{"formula": "bare amorphous Al2O3", "case": "recoil ejection of O from the surface, kick along the outward normal to the O atom, which has 3 O-Al bonds to the surface and lies 0.71 Å below the highest atom, 1.11 nm² cell at 0 K", "xc": "RPBE on r²SCAN geometries", "remark": "not checked against measurements; a learned potential made the glass", "unrelaxed binding energy of O (cost of removal as a neutral atom, all atoms fixed) [eV]": 8.35}
{"formula": "bare buckled-dimer Ge(100)-p(2×2) + F (4.7 nm⁻²)", "case": "recoil ejection of F from the surface, 1.28 nm² slab at 0 K, outermost F launched along the outward normal, 1 bond to substrate Ge", "xc": "r²SCAN+rVV10 on r²SCAN geometries", "remark": "the same calculation in r2SCAN missed its lab check on differences between elements' cohesive energies", "unrelaxed binding energy of F (cost of removal as a neutral atom, all atoms fixed) [eV]": 4.73}
{"formula": "initially bare TiN(100), with N replaced by 3 F at 1.4 per nm²", "case": "recoil ejection of TiF from the surface, outward normal recoil of the whole TiF group, 4 Ti-N and 1 Ti-F bonds to the surface, Ti 1.79 Å below the highest atom, 0.71 nm² cell at 0 K", "xc": "r²SCAN+rVV10 on r²SCAN geometries", "remark": "not checked against measurements", "neutral TiF removal energy at frozen geometry [eV]": 7.50}
{"formula": "clean Al(111) surface after addition of 7.3 O/nm²", "case": "recoil ejection of O from the surface, O recoil perpendicular to and away from the surface, outermost site, 3 O–Al surface bonds, cell area 0.83 nm², 0 K", "xc": "RPBE on r²SCAN geometries", "remark": "the same calculation in r2SCAN missed its lab check on differences between elements' cohesive energies", "unrelaxed binding energy of O (cost of removal as a neutral atom, all atoms fixed) [eV]": 7.58}
{"formula": "H-terminated Si(110) (one H per surface Si) after addition of 0.8 HF per nm²", "case": "recoil ejection of SiHF from the surface, recoil group: whole SiHF, direction: outward normal, Si-Si bonds to surface: 2, depth of group's Si below highest atom: 1.45 Å, cell: 1.25 nm², temperature: 0 K", "xc": "HSE06 on r²SCAN geometries", "remark": "the same calculation in r2SCAN missed its lab check on differences between elements' cohesive energies", "neutral SiHF removal energy at frozen geometry [eV]": 4.67}
{"formula": "clean Mo(100) surface after addition of 15.2 N/nm²", "case": "recoil ejection of MoN from the surface, collective kick of the MoN unit (shared ligands in) along the surface normal, outward, 8 Mo–Mo, 3 Mo–N and 2 N–Mo bonds to the surface, Mo at −1.07 Å relative to the highest atom, 0.79 nm² cell, 0 K", "xc": "RPBE on r²SCAN geometries", "remark": "the same calculation in r2SCAN missed its lab check on differences between elements' cohesive energies", "neutral MoN removal energy at frozen geometry [eV]": 8.67}
{"formula": "OH-terminated a-InGaZnO4, reconstructed, then dosed with HCl at 0.9 nm⁻²", "case": "recoil ejection of Cl from the surface, 1.16 nm² slab at 0 K, outermost Cl launched along the outward normal, 1 bond to substrate In", "xc": "RPBE on r²SCAN geometries", "remark": "not checked against measurements; a learned potential made the glass", "unrelaxed binding energy of Cl (cost of removal as a neutral atom, all atoms fixed) [eV]": 3.77}
{"formula": "reconstructed bare monoclinic HfO2(001) with O then replaced by 2 F at 11.4 per nm²", "case": "recoil ejection of HfF from the surface, outward normal kick, whole HfF moiety with shared ligands, anchored by 3 Hf-O, 3 Hf-F and 1 F-Hf bonds, Hf 1.41 Å below the highest atom, 1.06 nm² cell, 0 K", "xc": "RPBE on r²SCAN geometries", "remark": "not checked against measurements", "neutral HfF removal energy at frozen geometry [eV]": 19.75}
{"formula": "initially bare Cu(110), then modified (added S: 2.8 per nm²)", "case": "recoil ejection of S from the surface, kick along the outward normal to the S atom, which has 5 S-Cu bonds to the surface and is outermost, 0.72 nm² cell at 0 K", "xc": "RPBE on r²SCAN geometries", "remark": "the same calculation in r2SCAN missed its lab check on differences between elements' cohesive energies", "unrelaxed binding energy of S (cost of removal as a neutral atom, all atoms fixed) [eV]": 4.41}
{"formula": "clean (110) face of rutile SnO2", "case": "recoil ejection of O from the surface, kick 25° from the outward normal at a random open azimuth to the outermost O, which has 2 O-Sn bonds to the surface, 1.29 nm² cell at 0 K", "xc": "HSE06 on r²SCAN geometries", "remark": "not checked against measurements; not converged with the k-mesh", "unrelaxed binding energy of O (cost of removal as a neutral atom, all atoms fixed) [eV]": 5.29}
{"formula": "Si0.5Ge0.5(100), mixed dimers with OH on Si and H on Ge, on alternate sides of the dimer row", "case": "recoil ejection of Si(OH) from the surface, COM kick to Si(OH) along the outward normal, 3 Si-Ge bonds to slab, group's Si at depth 2.10 Å from topmost atom, A_cell = 1.22 nm², T = 0 K", "xc": "PBEsol on r²SCAN geometries", "remark": "not checked against measurements", "neutral Si(OH) removal energy at frozen geometry [eV]": 5.64}
{"formula": "initially bare W(110), then modified (added F: 4.7 per nm²)", "case": "recoil ejection of WF from the surface, kick along the outward normal to the group WF as a whole with ligands that it shared with its neighbours, which has 10 W-W, 1 W-F and 1 F-W bonds to the surface and whose W lies 1.52 Å below the highest atom, 0.85 nm² cell at 0 K", "xc": "RPBE on r²SCAN geometries", "remark": "the same calculation in r2SCAN missed its lab check on differences between elements' cohesive energies", "neutral WF removal energy at frozen geometry [eV]": 8.66}
{"formula": "hydroxylated MgO(111), with 13.1 bridging OH per nm²", "case": "recoil ejection of OH from the surface, kick along the outward normal to the group OH as a whole, which has 3 O-Mg bonds to the surface and whose O lies 0.96 Å below the highest atom, 0.91 nm² cell at 0 K", "xc": "PBEsol on r²SCAN geometries", "remark": "not checked against measurements", "neutral OH removal energy at frozen geometry [eV]": 5.99}
{"formula": "F/H-terminated GaN(10-10) surface, with one F atop every topmost Ga and one H atop every topmost N", "case": "recoil ejection of GaF from the surface, COM kick to GaF along the outward normal, 3 Ga-N bonds to slab, group's Ga at depth 1.60 Å from topmost atom, A_cell = 0.99 nm², T = 0 K", "xc": "RPBE on r²SCAN geometries", "remark": "not checked against measurements", "neutral GaF removal energy at frozen geometry [eV]": 5.27}
{"formula": "(001)-oriented fluorinated monoclinic ZrO2 with 7.5 bridging F per nm²", "case": "recoil ejection of Zr from the surface, Zr given momentum along the outward surface normal, 4 Zr-O and 2 Zr-F bonds to the rest of the surface, Δz = 1.14 Å below the highest atom, 1.07 nm² cell, 0 K", "xc": "RPBE on r²SCAN geometries", "remark": "not checked against measurements; the free atom's calculated spin isn't the real one's", "unrelaxed binding energy of Zr (cost of removal as a neutral atom, all atoms fixed) [eV]": 22.45}
{"formula": "hydrogen-modified monolayer MoS2 with 1.4 H per nm²", "case": "recoil ejection of SH from the surface, COM kick to SH along the outward normal, 3 S-Mo bonds to slab, group's S at depth 1.06 Å from topmost atom, A_cell = 1.40 nm², T = 0 K", "xc": "PBEsol on r²SCAN geometries", "remark": "not checked against measurements", "neutral SH removal energy at frozen geometry [eV]": 3.66}